Simulation summary

CoPt2Cu2 in P-3m1 (+2.4% uniaxial strain along [0001], other dimensions held) was studied in OFR2, where its total magnetic moment per atom equals 0.45 μB per atom. Ca2IrInO6 in C2/m was studied in WC, where its total magnetic moment per atom equals 0.19 μB per atom. CoCu in P-3m1 was studied in LDA+SOC, where its total magnetic moment per atom equals 0.75 μB per atom. Within LAK, tetragonal FeAlSn in I4mm (biaxially strained by +2.25% in the (001) plane, cell otherwise fixed) is found to have a total magnetic moment per atom of 0.64 μB per atom. Cs2NaVClF5 in I4mm was studied in DFT (PBEsol), where its total magnetic moment per atom equals 0.20 μB per atom. tetragonal TiPdNi<sub>2</sub>Ge<sub>2</sub> in P4mm was studied in MN15-L, where its total magnetic moment per atom equals 0.27 μB per atom. MnFe2PtNi2 in P4mm (+2% biaxial strain in the (001) plane) was studied in PBEsol+SOC (remark: doubtful), where its total magnetic moment per atom equals 0.00 μB per atom. SrCaFePbO6 in F-43m was studied in LDA+U, where its total magnetic moment per atom equals 0.40 μB per atom. full-Heusler MnCo<sub>2</sub>Si was studied in SCAN, where its total magnetic moment per atom equals 1.25 μB per atom. When it is measured, the saturation moment per atom is 1.25 μB (L2_1 Heusler). Within PBEsol+SOC, tetragonal NiMn in P4/mmm is found to have a total magnetic moment per atom of 0.00 μB per atom. monoclinic Na<sub>4</sub>IrS<sub>4</sub> in C2/m was studied in optB88-vdW (remark: not the ground state), where its total magnetic moment per atom equals 0.32 μB per atom. tetragonal Ba<sub>2</sub>NiP<sub>2</sub> in I4/mmm was studied in AM05, where its total magnetic moment per atom equals 0.21 μB per atom. Within hybrid DFT (HSE06), orthorhombic MnPd<sub>5</sub> in Amm2 (uniaxially strained by +0.75% along [100]) is found to have a total magnetic moment per atom of 0.07 μB per atom. Within DFT-LDA, orthorhombic Co<sub>2</sub>Au<sub>3</sub>In<sub>2</sub>Bi in Pmm2 is found to have a total magnetic moment per atom of 0.36 μB per atom. Within hybrid DFT (HSE06), tetragonal Cd<sub>4</sub>MnS<sub>4</sub>Se in I-4 (ferromagnetic (001) sheets with alternating magnetization) is found to have a total magnetic moment per atom of 0.00 μB per atom. monoclinic C<sub>14</sub>H<sub>24</sub>CoN<sub>2</sub>O<sub>15</sub>As<sub>4</sub> in C2/c (constrained to the C<sub>14</sub>H<sub>24</sub>CoN<sub>2</sub>O<sub>15</sub>P<sub>4</sub> lattice) was studied in r2SCAN+rVV10, where its total magnetic moment per atom equals 0.05 μB per atom.